* (0001)-oriented α-Al<sub>2</sub>O<sub>3</sub> with its surface hydroxylated to 15.3 bridging OH per nm², Al atom (in AlClHO; bonded to O and Cl, and to 3 O of the surface) of the adsorbed product of the step O-AlCl2* + H2O → O-AlCl(OH)* + HCl (earlier: AlCl3 monomer binds at O-H and loses Cl as HCl), coverage 0.73 × 10¹⁴ cm⁻²: r²SCAN on r²SCAN+rVV10 geometries (remark: the product may have lower forms) initial-state Bader charge of Al (no core hole) 2.48 e, net Bader charge of the core-ionized aluminum atom, core-hole charge included 2.87 e, Bader electrons gained by the adsorbate upon core-hole creation (overestimates the charge transfer) 0.34